DFT results

hybrid DFT (HSE06) gives La6IrRhO14 (C2/m) (remark: doubtful) a formation energy referenced to the Cmcm phases of La3IrO7 and La3RhO7 of -14.71 meV atom⁻¹.